Relaxed structures from a DFT study of the recoil ejection of F from the surface of initially bare Al(100), then modified (added F: 9.4 per nm²)

They can include metastable forms, forms that only their symmetry keeps from distorting, and reference structures, such as a clean host or a free molecule. Many lattices were held, and may come from another functional. Learned potentials proposed many of the starting structures, and made any amorphous part.

A slab (80 Al and 12 F atoms), relaxed in PBEsol with the first 32 atoms held:
92
Lattice="11.281 0 0 0 11.281 0 0 0 26.4" pbc="T T F"
Al 1.41 1.41 2
Al 4.23 1.41 2
Al 7.051 1.41 2
Al 9.871 1.41 2
Al 1.41 4.23 2
Al 4.23 4.23 2
Al 7.051 4.23 2
Al 9.871 4.23 2
Al 1.41 7.051 2
Al 4.23 7.051 2
Al 7.051 7.051 2
Al 9.871 7.051 2
Al 1.41 9.871 2
Al 4.23 9.871 2
Al 7.051 9.871 2
Al 9.871 9.871 2
Al 0 0 3.994
Al 2.82 0 3.994
Al 5.641 0 3.994
Al 8.461 0 3.994
Al 0 2.82 3.994
Al 2.82 2.82 3.994
Al 5.641 2.82 3.994
Al 8.461 2.82 3.994
Al 0 5.641 3.994
Al 2.82 5.641 3.994
Al 5.641 5.641 3.994
Al 8.461 5.641 3.994
Al 0 8.461 3.994
Al 2.82 8.461 3.994
Al 5.641 8.461 3.994
Al 8.461 8.461 3.994
Al 1.394 1.423 6.07
Al 7.04 1.412 6.121
Al 9.839 1.416 6.145
Al 1.42 4.218 6.056
Al 4.249 4.231 6.139
Al 7.04 4.227 6.094
Al 9.84 4.23 6.134
Al 1.389 7.036 6.09
Al 4.252 7.05 6.139
Al 7.054 7.055 6.114
Al 9.842 7.055 6.149
Al 1.413 9.882 6.051
Al 4.247 9.878 6.119
Al 7.051 9.884 6.09
Al 9.853 9.882 6.13
Al 4.237 1.416 6.152
Al 0.036 0.006 8.101
Al 0.045 2.838 8.121
Al 2.783 2.84 8.139
Al 0.017 5.629 8.132
Al 2.787 5.634 8.131
Al 0.013 8.46 8.129
Al 2.774 8.452 8.106
Al 2.766 11.279 8.09
Al 5.656 0.001 8.241
Al 8.426 2.815 8.235
Al 5.658 5.62 8.218
Al 8.432 5.609 8.224
Al 5.655 8.501 8.182
Al 8.459 8.514 8.214
Al 8.437 0.009 8.258
Al 5.639 2.814 8.259
Al 10.012 1.419 10.103
Al 9.96 7.02 10.112
Al 4.134 7.086 10.137
Al 4.083 9.833 10.104
Al 1.453 1.415 10.21
Al 4.153 1.351 10.17
Al 4.2 4.286 10.233
Al 1.402 7.056 10.232
Al 1.374 9.868 10.221
Al 9.957 9.887 10.212
Al 1.398 4.243 10.252
Al 9.863 4.21 10.272
Al 7.05 7.204 10.25
F 7.045 8.527 11.537
F 7.042 6.012 11.61
F 8.65 4.14 11.696
F 5.409 4.162 11.663
F 5.033 1.39 11.786
F 9.134 9.847 11.861
Al 7.028 4.373 12.419
F 5.939 10.504 12.58
F 7.029 2.563 12.667
Al 7.582 9.755 12.743
F 7.87 0.267 13.132
Al 6.229 1.013 13.059
F 7.012 4.855 13.995
F 7.781 8.948 14.162
F 5.517 1.18 14.533

A slab (80 Al and 12 F atoms), relaxed in RPBE with the first 32 atoms held:
92
Lattice="11.281 0 0 0 11.281 0 0 0 26.4" pbc="T T F"
Al 1.41 1.41 2
Al 4.23 1.41 2
Al 7.051 1.41 2
Al 9.871 1.41 2
Al 1.41 4.23 2
Al 4.23 4.23 2
Al 7.051 4.23 2
Al 9.871 4.23 2
Al 1.41 7.051 2
Al 4.23 7.051 2
Al 7.051 7.051 2
Al 9.871 7.051 2
Al 1.41 9.871 2
Al 4.23 9.871 2
Al 7.051 9.871 2
Al 9.871 9.871 2
Al 0 0 3.994
Al 2.82 0 3.994
Al 5.641 0 3.994
Al 8.461 0 3.994
Al 0 2.82 3.994
Al 2.82 2.82 3.994
Al 5.641 2.82 3.994
Al 8.461 2.82 3.994
Al 0 5.641 3.994
Al 2.82 5.641 3.994
Al 5.641 5.641 3.994
Al 8.461 5.641 3.994
Al 0 8.461 3.994
Al 2.82 8.461 3.994
Al 5.641 8.461 3.994
Al 8.461 8.461 3.994
Al 1.408 1.421 6.098
Al 1.429 4.225 6.097
Al 7.053 4.225 6.136
Al 1.39 7.037 6.132
Al 1.418 9.875 6.089
Al 7.063 9.88 6.136
Al 4.255 1.414 6.193
Al 7.05 1.408 6.152
Al 9.846 1.414 6.17
Al 4.264 4.234 6.181
Al 9.849 4.233 6.176
Al 4.248 7.051 6.182
Al 7.049 7.055 6.178
Al 9.837 7.054 6.189
Al 4.259 9.875 6.159
Al 9.854 9.88 6.178
Al 0.047 0.002 8.148
Al 2.785 0.007 8.156
Al 0.056 2.841 8.17
Al 2.806 2.831 8.19
Al 0.019 5.626 8.204
Al 2.799 5.629 8.204
Al 0.001 8.459 8.202
Al 2.772 8.453 8.173
Al 8.457 0.007 8.317
Al 5.656 2.802 8.326
Al 8.454 2.811 8.287
Al 5.666 5.611 8.299
Al 8.436 5.61 8.307
Al 5.651 8.488 8.268
Al 8.447 8.501 8.32
Al 5.663 11.273 8.3
Al 10.077 1.414 10.195
Al 9.948 7.006 10.243
Al 4.152 7.062 10.242
Al 4.051 9.833 10.216
Al 1.544 1.431 10.326
Al 1.323 9.882 10.321
Al 4.267 1.326 10.359
Al 1.377 4.244 10.359
Al 4.218 4.232 10.374
Al 9.804 4.183 10.433
Al 1.411 7.059 10.351
Al 9.892 9.889 10.377
Al 7.026 7.267 10.468
F 7.068 6.035 11.809
F 6.994 8.586 11.802
F 8.548 4.014 11.901
F 5.425 4.142 11.889
F 5.244 1.265 12
F 9.081 9.933 12.071
Al 6.999 4.41 12.75
Al 7.595 9.731 13.102
F 5.904 10.398 13.193
F 6.922 2.643 13.309
F 7.846 0.287 13.519
Al 6.171 0.997 13.523
F 7.027 5.095 14.269
F 7.999 8.848 14.447
F 5.311 1.157 14.937
